LuKF4 (space group Pmma, no. 51)
functional: DFT-r2SCAN
remark: without LO-TO splitting
top zone-centre optical mode: 481 cm^-1